Computed values

formula & symmetry & system & functional & remark & eQV_zz/h (⁶⁷Zn) [MHz] & net unpaired spin inside the atomic Voronoi polyhedron [electrons] \\
\hline
ZnO & - & $\mathrm{In_{Zn}}$–$\mathrm{v_{Zn}}$ complex, charge 0, spin 1/2, about C1 symmetry, nucleus: Zn with 4 O at 1.93 to 2.00 Å, 2.0 Å from the atom with the most spin & DD-PBE0 on HSE06 geometries & - & 17.4 & 0.005 \\
InGaZnO$_{4}$ & #10 & $\mathrm{F_{i}}$–$\mathrm{H_{i}}$ complex, Ga and Zn ordered in rows, charge +1, spin 1/2, about C1 symmetry, nucleus: Zn with 4 O at 1.96 to 2.02 Å, 2.02 Å from the atom with the most spin & r2SCAN on HSE06 geometries & a lower, rearranged state exists & 13.4 & 0.008 \\